Computed values

Formula, Symmetry, Functional, Electron density-of-states effective mass [mₑ], NC (300 K) [per cm³], Energy difference between the first and second conduction bands [eV], Effective hole mass [mₑ], Valence-band density-of-states effective mass [mₑ], Valence band effective density of states Nv at room temperature [per cm³]
Ag₃ClF₂, Pmmn, DFT (r2SCAN), 0.37, 5.6e+18, 1.85, 1.3, 3.4, 1.6e+20